F-43m GaSb with [Ge_Sb] = 1.1×10²¹ cm⁻³ (6.25% of Sb sites), ordered neutral dopants, r2SCAN+rVV10 lattice parameters of the pristine host, spin-orbit coupling neglected; LAK on r2SCAN geometries (remark: not checked against measurements); hole–dopant scattering potential (rms matrix element × cell volume) for states 0.73 Å⁻¹ apart and 0.32 eV from the band edge 38 eV Å³
cubic BN (F-43m) with Ge on 1.56% of the N sites (1.3×10²¹ cm⁻³), periodic array of neutral dopants, at the undoped r2SCAN lattice, site symmetry 3m, no spin-orbit coupling; DFT (r2SCAN) (remark: not checked against measurements; another form is close in energy, and other methods may prefer it); hole–dopant scattering potential (rms matrix element × cell volume) for states 0.75 Å⁻¹ apart and 0.30 eV from the band edge 15 eV Å³
Be-substituted Si3Ge (P-4m2, 6.25% of Ge atoms replaced, dopant density 7.5×10²⁰ cm⁻³), long-range-ordered alloy, regularly spaced neutral dopants, constrained to the pristine r2SCAN cell, no SO coupling; HSE06 on r2SCAN geometries (remark: not checked against measurements); hole–dopant scattering potential (rms matrix element × cell volume) for states 0.57 Å⁻¹ apart and 0.32 eV from the band edge 120 eV Å³
γ-InSe:As (R3m) with 3.12% of Se replaced by As (5.3 × 10^20 cm^-3), bulk layered crystal, periodic neutral dopants, site beside 3 In (lower half of its layer, along z), undoped r2SCAN+rVV10 lattice, site symmetry 3m, no SOC; HSE06 on r2SCAN+rVV10 geometries (remark: not checked against measurements; another form is close in energy, and other methods may prefer it); hole–dopant scattering potential (rms matrix element × cell volume) for states 0.52 Å⁻¹ apart and 0.36 eV from the band edge 280 eV Å³